Computed values

Formula & System & Method & Remark & Vertical level above valence band of 4H-SiC (charge -1 to -2) [eV] & Relaxation energy after the vertical transition (charge -1 to -2) [eV] & Vertical level above valence band of 4H-SiC (charge -2 to -1) [eV] & Relaxation energy after the vertical transition (charge -2 to -1) [eV] & Mass-weighted displacement ΔQ between the charge states (-1/-2) [amu^½ Å] \\
\hline
missing Si atom near the SiO2/4H-SiC(1-100) interface & 4H-SiC side of interface 2, depth 3.8 Å, site with 4 C neighbors & HSE & one site in one model; a metastable level; this method missed its lab check & 2.83 & 0.41 & 2.01 & 0.41 & 1.1 \\